formula  space group  system  method  remark  me* [m₀]
hexagonal PbSrPt2O6  P-6m2  -  DFT-r2SCAN  doubtful  0.75
tetragonal Pb2GaNbO6  P4/mmm  +0.5% (100) biaxial strain  DFT-PBEsol  doubtful  0.41
Sn2PF  Pmn21  -  DFT-PBEsol  -  0.21
ottemannite tin sesquisulfide  Pnma  +3% (010) biaxial strain  DFT-r2SCAN  -  0.80